| Compound | Symmetry | Case | Method | VBM depth below vacuum [eV] |
|---|---|---|---|---|
| Al₂GaIn₂P₅ | R3m, #160 | (112̄0) surface plane, 8.0-Å-thick slab | r2SCAN0 | 6.43 |